First-principles data

Formula  Space group  System  Method  Result
MgZnGeS₄  I4̄, No. 82  +2.4% uniaxial strain along [110]  r2SCAN+SOC  E(ε) − E(0) 2.517 meV per atom; uniaxial normal stress (compression negative) 1.521 GPa
LaH2I  P-3m1  +1.8% shear strain between [11-20] and [0001]  r2SCAN+D3(BJ)  E(ε) − E(0) 0.167 meV per atom; shearing stress 0.147 GPa
HgPbSe₂  P4̄m2, No. 115  +3% biaxial strain in the (110) plane, other dimensions held  DFT (PBEsol)  E(ε) − E(0) 15.39 meV per atom; average of the two in-plane principal stresses (tension taken as positive) 2.293 GPa
InGaB₂N₄  Amm2, No. 38  +3.6% uniaxial strain along [010], other dimensions held  DFT (r2SCAN)  E(ε) − E(0) 12.48 meV per atom; uniaxial normal stress (compression negative) 11.14 GPa
Sc₂Se₃  Immm, No. 71  -0.5% uniaxial strain along [010]  SCAN+rVV10  E(ε) − E(0) 0.380 meV per atom; uniaxial normal stress (compression negative) -0.708 GPa
CsKPdCl4  Pmmm  +1.5% biaxial strain in the (001) plane  PET-MAD-S 1.6 (machine-learned potential)  E(ε) − E(0) 1.253 meV per atom; average of the two in-plane principal stresses (tension taken as positive) 0.392 GPa
stannite-type Cu₂ZnGeS₄  -  +2.4% uniaxial strain along [001]  MACE-MPA-0+D3(BJ) (machine-learned potential)  E(ε) − E(0) 1.546 meV per atom; uniaxial normal stress (compression negative) 1.150 GPa
K₄SiGeP₄  I222, No. 23  +2% uniaxial strain along [001], other dimensions held  DFT (PBEsol)  E(ε) − E(0) 1.518 meV per atom; uniaxial normal stress (compression negative) 0.864 GPa